Calculated properties

hydroxylated (1̄11) surface of monoclinic HfO₂ with 2.3 terminal and 2.3 bridging OH groups per nm², N atom (bonded to H and 2 C) of intact adsorbed imidazole, adsorbed at a surface density of 0.76 × 10¹⁴ per cm² by HSE06 ΔSCF on r2SCAN+rVV10 geometries (remark: not checked against measurements) => core-level N 1s binding-energy shift (relative to N bonded to H and 2 C in gaseous imidazole) 0.38 eV